Calculated properties

Q: What does r2SCAN+U+rVV10 give for K2WBr6 in I4/m?
A: The c_v at 298 K is 0.295 J/(g K).